DFT results

r²SCAN gives the Ag_{Ta} defect in hexagonal Ta₂AlC (P6₃/mmc) an Ag magnetic moment of 0 μ_B, a relaxation volume of 3.6 Å^3, a minimum Ag-Al distance of 2.54 Å, a minimum Ag-C distance of 2.61 Å and a minimum Ag-Ta distance of 3.10 Å. PBEsol gives silver as a solute on the (111) face of cubic Co (Fm3̄m) (unreconstructed vicinal (332) surface, close-packed B-type steps (triangular microfacet), terrace width 11.3 Å, Ag adatom in an fcc hollow site on the terrace, one per 7.3 Å of step length) an Ag magnetic moment of 0.0 μ_B.